Calculated properties

An F atom (bonded to Mo, and to Hf of the surface) of intact adsorbed MoF6 on amorphous HfO2 with 6.7 OH per nm² (coverage 0.84 per nm²) was studied in HSE06 ΔSCF on r²SCAN+rVV10 geometries (remark: its lab check passed, but had no case like this; one small patch, and a learned potential made the glass; partly dissociated, with a bond stretched by over 18%; a bond of the surface opens), where its core-level F 1s binding energy (from the vacuum level of the adsorbate-free surface, calibrated to one measured line) equals 689.08 eV.